{"compound": "C3Mo2W", "space_group": "P-6m2, No. 187", "system": "+2% uniaxial strain along [1-100]", "method": "r2SCAN meta-GGA", "lattice constant a [Å]": 2.956, "c-axis lattice parameter [Å]": 8.461, "volumetric mass density [g cm⁻³]": 10.82, "mean distance to the closest neighbouring atom [Å]": 2.199, "shortest C–neighbor distance in the first coordination shell [Å]": 2.198, "distance from C to its farthest first-shell neighbor [Å]": 2.218}